HSE12s predicts that Mn2Ni3Ge (P63/mmc) has a net magnetization of 2.0 μB/atom.

TASK predicts that Cr3FeAl4 (P4/mmm) (remark: not the ground state) has a net magnetization of 1.5 μB/atom.

HSE06 hybrid DFT gives Rb2CdPbTe4 (I-42m) an E_f of -0.7 eV/atom.

HSE06 hybrid DFT predicts that Pd6AuAl2 (Fmmm) has a volume of 15 Å³ per atom.

HSE06 hybrid DFT gives Cs2InBiI6 (R3) an E_f of -1.1 eV/atom.

HSE06 hybrid DFT predicts that chalcopyrite-type CuPN2 (-2.4% uniaxial strain along [001], other dimensions held) has an average nearest-neighbor distance of 1.746 angstrom, a smallest first-neighbour distance of nitrogen of 1.627 angstrom and a longest N bond length in the first coordination shell of 1.627 angstrom.

EV93 predicts that Ti2SiGeO8 (I-4m2) has a reciprocal of the direction-averaged inverse hole effective mass of 2.103 m_e.

SCAN gives SnGeBi4Te8 (C2/m) (remark: doubtful) a reciprocal of the direction-averaged inverse hole effective mass of 0.126 m_e.

Stillinger-Weber (force field) gives HgCdSeTe (Pmm2) (Pmm2 order with 67% unlike pairs) a volume of 31 Å³ per atom.

r2SCAN-L gives Lu4Pd5In (P4/mmm) (on the lattice of Sc4Pd5In) a D(E) averaged from about 0.2 eV below to about 0.2 eV above E_F of 0.539 states/eV per atom.

GGA-PBEsol predicts that BaMgNH (P63mc) has a median of the energy distribution of optical transitions of 4.229 eV.

r2SCAN+D3(BJ) predicts that C26H12Br4GaS14 (P21/m) (+1.6% biaxial strain in the (001) plane) has a longest Br bond length in the first coordination shell of 2.345 angstrom.